Simulation summary

According to DFT (PBEsol), the (110) surface of YPtZn in I4mm (9.9 Å film) has a mean nearest-neighbour distance of 2.713 Å, an extent of the slab's atomic coordinates along the surface normal of 7.747 Å and a minimum distance between any two atoms of 2.560 Å. At the PBE+D3(BJ) level, a sheet of BiAlS3 in P3m1 (1 layer) shows a mean nearest-neighbour distance of 2.423 Å, a geometric thickness (center to center of the outermost atoms) of 6.489 Å and a lattice parameter a of 3.823 Å. According to r2SCAN meta-GGA, the (001) surface of In2PAs in P213 (7.4 Å film) (remark: doubtful: the cells may differ in a second way, such as a distortion that only some of them made, so their differences needn't come from the stated change) has a mean nearest-neighbour distance of 2.549 Å, an extent of the slab's atomic coordinates along the surface normal of 6.725 Å and a minimum distance between any two atoms of 2.502 Å. According to DFT (PBE), the (001) face of SOD-magnesium oxide (3.8 Å thick) has a mean nearest-neighbour distance of 1.936 Å, an extent of the slab's atomic coordinates along the surface normal of 2.890 Å and a minimum distance between any two atoms of 1.917 Å. According to DFT (PBE), the (11-20) face of NiPd in P-6m2, no. 187 (4.1 Å thick) has a mean nearest-neighbour distance of 2.462 Å, an extent of the slab's atomic coordinates along the surface normal of 2.744 Å and a minimum distance between any two atoms of 2.260 Å. At the r2SCAN meta-GGA level, the (100) face of In$_{2}$N$_{3}$Sc in Cmc2$_{1}$, no. 36 (10.7 Å thick) shows a mean nearest-neighbour distance of 2.095 Å, an extent of the slab's atomic coordinates along the surface normal of 8.762 Å and a minimum distance between any two atoms of 2.060 Å. According to DFT (PBE), the (11-20) face of WZ aluminum arsenide (6.1 Å thick) has a mean nearest-neighbour distance of 2.455 Å, an extent of the slab's atomic coordinates along the surface normal of 4.473 Å and a minimum distance between any two atoms of 2.430 Å. At the DFT (PBEsol) level, a nanosheet of ordered Sn$_{1.5}$Ge$_{1.5}$H (F-terminated in place of the outermost H) shows a mean nearest-neighbour distance of 2.203 Å, a geometric thickness (center to center of the outermost atoms) of 12.97 Å and a shortest interatomic distance between a substituted site and the remainder of the film of 1.766 Å. At the DFT (PBE) level, the (110) surface of chalcopyrite CuGaSe2 in I-42d (8.0 Å film) shows a mean nearest-neighbour distance of 2.394 Å, an extent of the slab's atomic coordinates along the surface normal of 6.742 Å and a minimum distance between any two atoms of 2.343 Å. At the rev-vdW-DF2 level, a sheet of BiSbSeTe2 in R3m (2 layers) shows a mean nearest-neighbour distance of 3.032 Å, a geometric thickness (center to center of the outermost atoms) of 17.24 Å and a mean layer spacing of 10.06 Å. At the DFT-LDA level, the (11-20) face of ordered Mg$_{0.5}$Zn$_{0.5}$O in R3m, no. 160 (8.0 Å thick) shows a mean nearest-neighbour distance of 1.900 Å, an extent of the slab's atomic coordinates along the surface normal of 6.397 Å and a minimum distance between any two atoms of 1.832 Å. At the DFT (PBEsol) level, the (010) face of HgPb$_{2}$Sn in Cm, no. 8 (5.1 Å thick) shows a mean nearest-neighbour distance of 3.062 Å, an extent of the slab's atomic coordinates along the surface normal of 3.279 Å and a minimum distance between any two atoms of 2.916 Å.